According to TASK, interstitial O near the interface of amorphous SiO2 on amorphous InGaZnO4 (5.7 Å into the amorphous InGaZnO4 from interface 1, bonded to 1 In + 1 O + 1 Zn at charge +2, bonded to 2 Ga + 1 In + 1 Zn at charge -2) (remark: one site in one model; a metastable level in HSE06; the glass itself may hold the carrier; not converged with the cell's size; an unsure charge correction; its depth differs with its charge; the same calculation in HSE06 missed its lab check) has a transition level above valence band of amorphous InGaZnO4 (+2/+1) of 0.26 eV.

According to RPBE, an ordered alloy with C on 1 of 16 Ge sites in Ge (Fd-3m) (neutral Ge15C cell of symmetry F-43m, in tension along [111], other stresses relaxed) has a true tensile stress (at 1% tensile strain) of 1.18 GPa, a true tensile stress (at 2.5% tensile strain) of 2.80 GPa, a true tensile stress (at 5% tensile strain) of 5.29 GPa, a true tensile stress (at 7.5% tensile strain) of 7.21 GPa, a true tensile stress (at 8.8% tensile strain) of 7.80 GPa and a true tensile stress (at 10% tensile strain) of 7.96 GPa.